## In₂P₃N₇ (space group P-42₁m), indium-site hafnium
a hydrogen-like model (on r2SCAN's band mass) results
remark: a hydrogen-like estimate
Hf donor level below the conduction band minimum (HSE06): 0.02 eV
depth of the deepest CTL from the closest band edge (HSE06 hybrid functional): 0.02 eV

## ordered ScGa₀.₅Al₀.₅S₃ (space group R3m), scandium-site hafnium
a hydrogen-like model (on r2SCAN+rVV10's band mass) results
remark: a hydrogen-like estimate
Hf donor level below the conduction band minimum (HSE06): 0.04 eV
depth of the deepest CTL from the closest band edge (HSE06 hybrid functional): 0.04 eV

## InAl₂As₃ (space group Cmc2₁), aluminum-site hafnium
the study of a defect in HSE06 (with r2SCAN+rVV10's lattice and size correction) results
Hf donor level below the conduction band minimum (HSE06): 0.42 eV
depth of the deepest CTL from the closest band edge (HSE06 hybrid functional): 0.42 eV

## ZnBeGaPN₄ (space group Pc), gallium-site hafnium
the study of a defect in HSE06 (with r2SCAN's lattice and size correction) results
Hf donor level below the conduction band minimum (HSE06): 0.80 eV
defect acceptor ionization energy E_A − E_V calculated with HSE06: 5.16 eV
depth of the deepest CTL from the closest band edge (HSE06 hybrid functional): 0.80 eV

## Ga₁₃As₅O₃₂ (space group P-1), gallium-site hafnium
a hydrogen-like model (on r2SCAN+rVV10's band mass) results
remark: a hydrogen-like estimate
Hf donor level below the conduction band minimum (HSE06): 0.03 eV
depth of the deepest CTL from the closest band edge (HSE06 hybrid functional): 0.03 eV